Within HSE, N_O point defect close to the interface of amorphous HfO2 on amorphous InGa3Zn2O8 (1.5 Å deep in the a-InGa3Zn2O8 layer measured from interface 1, bonded to 2 Ga and 1 Hf) (remark: one site in one model; a metastable level; the glass itself may hold the carrier; this method missed its lab check) is found to have a transition level above valence band of amorphous InGa3Zn2O8 (0/-1) of 2.01 eV, a transition level below conduction band of amorphous InGa3Zn2O8 (0/-1) of 0.85 eV, a transition level above valence band of amorphous HfO2 (0/-1) of 1.49 eV and a transition level below conduction band of amorphous HfO2 (0/-1) of 4.06 eV.
Zn_Al point defect close to the interface of amorphous Al2O3 on amorphous InGa3Zn2O8 (0.7 Å from interface 1 in a-Al2O3, coordinated by 6 O) was studied in TASK (remark: one site in one model; one charge is only metastable; the glass itself may hold the carrier; the same calculation in HSE06 missed its lab check), where its transition level above valence band of amorphous InGa3Zn2O8 (0/-1) equals -0.21 eV.